Calculated properties

1. zircon-type HfSiO4, vacancy-mediated carbon diffusion on the oxygen sublattice, path: the lowest for long-range travel along one line, charge -2: DD-r2SCAN (remark: a rival form or path lies close; not checked against measurements) lowest eigenvalue of the saddle-point elastic dipole tensor relative to the orientation-averaged ground state (positive for lattice expansion) 6.8 eV, intermediate principal value of the saddle-point elastic dipole tensor relative to the orientation-averaged ground state (positive = expansive) 10.1 eV, ΔP_max, largest principal elastic dipole of the transition state after subtracting the orientation-averaged ground-state dipole (positive for dilatation of the crystal) 21.0 eV
2. rutile GeO2 (space group P42/mnm), Ag migration by the interstitial mechanism, path: the lowest for long-range travel along one line, charge +2: HSE06 hybrid DFT (remark: the supercell may bias an open shell's anisotropy; not checked against measurements) lowest eigenvalue of the saddle-point elastic dipole tensor relative to the orientation-averaged ground state (positive for lattice expansion) -1.9 eV, intermediate principal value of the saddle-point elastic dipole tensor relative to the orientation-averaged ground state (positive = expansive) 0.2 eV, ΔP_max, largest principal elastic dipole of the transition state after subtracting the orientation-averaged ground-state dipole (positive for dilatation of the crystal) 0.2 eV
3. GaP, Sb_{i} diffusion, path: the lowest for long-range travel, charge +1: r2SCAN meta-GGA (remark: a rival form or path lies close; not checked against measurements) lowest eigenvalue of the saddle-point elastic dipole tensor relative to the orientation-averaged ground state (positive for lattice expansion) -9.8 eV, intermediate principal value of the saddle-point elastic dipole tensor relative to the orientation-averaged ground state (positive = expansive) -2.9 eV, ΔP_max, largest principal elastic dipole of the transition state after subtracting the orientation-averaged ground-state dipole (positive for dilatation of the crystal) 6.8 eV
4. Ag (space group Fm-3m), Mo migration by the vacancy mechanism, path: the lowest for long-range travel, on Ag's site, paired with a vacancy of Ag: GGA-PBEsol (remark: a rival form or path lies close; this method missed its lab check) lowest eigenvalue of the saddle-point elastic dipole tensor relative to the orientation-averaged ground state (positive for lattice expansion) -1.3 eV, intermediate principal value of the saddle-point elastic dipole tensor relative to the orientation-averaged ground state (positive = expansive) 1.1 eV, ΔP_max, largest principal elastic dipole of the transition state after subtracting the orientation-averaged ground-state dipole (positive for dilatation of the crystal) 6.7 eV
5. wurtzite BeO (space group P63mc), Ga migration by the vacancy mechanism, path: the lowest for long-range travel within one plane, on Be's site, paired with a vacancy of Be, charge -1: GGA-PBEsol (remark: a rival form or path lies close; not checked against measurements) lowest eigenvalue of the saddle-point elastic dipole tensor relative to the orientation-averaged ground state (positive for lattice expansion) -1.9 eV, intermediate principal value of the saddle-point elastic dipole tensor relative to the orientation-averaged ground state (positive = expansive) 0.3 eV, ΔP_max, largest principal elastic dipole of the transition state after subtracting the orientation-averaged ground-state dipole (positive for dilatation of the crystal) 11.3 eV
6. rock-salt TaC (space group Fm-3m, no. 225), vacancy-mediated boron diffusion on the carbon sublattice, path: the lowest for long-range travel: r2SCAN meta-GGA (remark: a rival form or path lies close; not checked against measurements) lowest eigenvalue of the saddle-point elastic dipole tensor relative to the orientation-averaged ground state (positive for lattice expansion) -2.0 eV, intermediate principal value of the saddle-point elastic dipole tensor relative to the orientation-averaged ground state (positive = expansive) 3.2 eV, ΔP_max, largest principal elastic dipole of the transition state after subtracting the orientation-averaged ground-state dipole (positive for dilatation of the crystal) 23.4 eV